Calculated properties

In experiments on unstrained In2O3 (Ia-3), the band gap is 2.8 eV (indirect).
Q: What does evGW0@PBEsol give for Rh2O3(II)-type In2O3 (uniaxial [010] strain of -1.5%)?
A: The calculated E_gap is 1.95 eV.